Calculated properties

PbGe7 in I-42m | PBEsol | min. optical phonon freq. at Γ (imag. as negative): 51.14 cm^-1
RuRhPtAl3 in Amm2 | HSE06 | min. optical phonon freq. at Γ (imag. as negative): 113.2 cm^-1